Calculated properties

r²SCAN+D3(BJ) run on MoNbN2 [P-6m2, no. 187], neutral point defect V_N, 48-atom cell, from the pure elements finished: defect formation energy = 0.54 eV
PBE+rVV10L run on Ta4C3 [R3m, no. 160], neutral point defect V_C (site 3 of 3), 28-atom cell finished: mean density of states in a window of roughly ±0.4 eV centred on EF = 0.326 states/eV per atom
r2SCAN meta-GGA run on KAg2AsO4 [I-42m], (100) surface, 14.7 Å film finished: surface energy per unit area = 0.39 J/m^2
r2SCAN meta-GGA run on Al3CuNi [P-3m1, no. 164] finished: mean density of states in a window of roughly ±0.4 eV centred on EF = 0.185 states/eV per atom
PET-OMat-S+D3(BJ) (machine-learned potential) run on bronze-phase titanium dioxide, (110) surface plane, 10.7 Å film finished: surface energy per unit area = 0.87 J/m^2; vs experiment: TiO2 (rutile, P42/mnm): mean surface energy = 2.2 J/m² (surface enthalpy)
HSE03 run on BeZn3S3Se [P3m1], (11-20) surface, 7.5 Å film finished: theoretical direct gap Eg,dir = 3.623 eV
DFT (PBEsol) run on Cd2HgS2Se [P3m1, no. 156], (11-20) surface plane, 8.4 Å film finished: EA = 4.55 eV
DFT (PBE) run on ZnMgO2 [P3m1, no. 156], (11-20) surface plane, 4.9 Å film finished: IP = 5.67 eV